Computed values

Zr2Nb3N5 [P-6m2]
functional: PET-OMat-S (machine-learned potential)
Hill shear modulus: 167.6 GPa
modulus of elasticity (Hill average): 416.6 GPa
C11: 482.9 GPa
C12: 145.8 GPa
C13: 139.6 GPa
C33: 631.1 GPa

TiSiO4 (titanium orthosilicate) [Pmc2_1]
functional: rigid-ion Morse (force field)
Hill shear modulus: 30.09 GPa
modulus of elasticity (Hill average): 63.27 GPa
Hill-averaged Poisson ratio: 0.051
aggregate compressional wave velocity VP: 5.591 km/s
polycrystalline transverse sound velocity: 3.845 km/s
elastic-constant Debye temperature TD: 466.8 K

ordered Cd0.2Hg0.4Zn0.4S [Imm2]
functional: PET-MAD-S 1.6 (machine-learned potential)
Hill shear modulus: 19.97 GPa
modulus of elasticity (Hill average): 54.10 GPa
Hill-averaged Poisson ratio: 0.355
aggregate compressional wave velocity VP: 3.918 km/s
polycrystalline transverse sound velocity: 1.858 km/s
elastic-constant Debye temperature TD: 218.5 K

In2GeSiO7 [Cm]
functional: SevenNet-l3i5 (machine-learned potential)
Hill shear modulus: 50.49 GPa
modulus of elasticity (Hill average): 134.4 GPa
Hill-averaged Poisson ratio: 0.331
aggregate compressional wave velocity VP: 6.213 km/s
polycrystalline transverse sound velocity: 3.124 km/s
elastic-constant Debye temperature TD: 444.7 K

NaNbS2 [P6_3/mmc]
functional: PET-OMAD-S (machine-learned potential)
Hill shear modulus: 47.89 GPa
modulus of elasticity (Hill average): 119.5 GPa
C11: 164.3 GPa
C12: 66.31 GPa
C13: 34.05 GPa
C33: 127.6 GPa

Cd6S5Te [P3m1]
functional: GGA-PBEsol
remark: doubtful
Hill shear modulus: 13.11 GPa
modulus of elasticity (Hill average): 36.51 GPa
C11: 73.84 GPa
C12: 55.62 GPa
C13: 40.48 GPa
C33: 90.82 GPa

ordered Ge0.75Sn0.25 [P-6m2]
functional: MACE-MPA-0 (machine-learned potential)
Hill shear modulus: 28.01 GPa
modulus of elasticity (Hill average): 72.74 GPa
C11: 101.2 GPa
C12: 45.96 GPa
C13: 34.73 GPa
C33: 108.5 GPa

InGa5As3Sb3 [P3m1]
functional: PET-OMat-S+D3(BJ) (machine-learned potential)
Hill shear modulus: 29.81 GPa
modulus of elasticity (Hill average): 75.69 GPa
C11: 96.33 GPa
C12: 39.86 GPa
C13: 24.73 GPa
C33: 122.3 GPa

Cu3In2GaSe6 [P-4m2]
functional: SevenNet-0 (machine-learned potential)
Hill shear modulus: 16.20 GPa
modulus of elasticity (Hill average): 44.02 GPa
C11: 80.57 GPa
C12: 31.87 GPa
C13: 43.95 GPa
C33: 66.22 GPa

Cd2HgTe3 [I-4m2]
functional: Stillinger-Weber (force field)
Hill shear modulus: 17.98 GPa
modulus of elasticity (Hill average): 47.28 GPa
C11: 68.70 GPa
C12: 25.61 GPa
C13: 33.27 GPa
C33: 60.92 GPa

InAl5P6 [P3m1]
functional: GFN1-xTB (tight binding)
Hill shear modulus: 31.44 GPa
modulus of elasticity (Hill average): 81.99 GPa
C11: 114.7 GPa
C12: 51.78 GPa
C13: 40.59 GPa
C33: 131.8 GPa

PbSnSe2 [R-3m]
functional: GGA-PBE
Hill shear modulus: 28.45 GPa
modulus of elasticity (Hill average): 71.02 GPa
C11: 82.55 GPa
C12: 23.07 GPa
C13: 35.04 GPa
C33: 71.65 GPa

Al3PAsSb [P3m1]
functional: PET-OMat-S (machine-learned potential)
Hill shear modulus: 35.82 GPa
modulus of elasticity (Hill average): 90.29 GPa
C11: 114.0 GPa
C12: 37.39 GPa
C13: 32.71 GPa
C33: 132.3 GPa

CoPt [Pm-3m]
functional: EAM (force field)
remark: doubtful: the cell is unstable against strain in DFT
Hill shear modulus: 40.95 GPa
modulus of elasticity (Hill average): 116.1 GPa
C11: 245.7 GPa
C12: 226.7 GPa
C44: 95.86 GPa
Hill-averaged Poisson ratio: 0.417
measured: CoPt (phase not stated): Young's modulus 196.13 GPa (tempered after quenching, partly ordered)

MgTa2O6 (magnesium tantalate) [P-42_1m]
functional: SevenNet-0 (machine-learned potential)
Hill shear modulus: 79.05 GPa
modulus of elasticity (Hill average): 204.5 GPa
ΔE vs. P42/mnm order: 25.01 meV atom⁻¹
Hill-averaged Poisson ratio: 0.293
aggregate compressional wave velocity VP: 6.018 km/s
polycrystalline transverse sound velocity: 3.253 km/s

TaNbMo2 [Pmmm]
functional: PET-OMat-S (machine-learned potential)
Hill shear modulus: 59.03 GPa
modulus of elasticity (Hill average): 162.3 GPa
Hill-averaged Poisson ratio: 0.375
aggregate compressional wave velocity VP: 5.079 km/s
polycrystalline transverse sound velocity: 2.272 km/s
elastic-constant Debye temperature TD: 297.3 K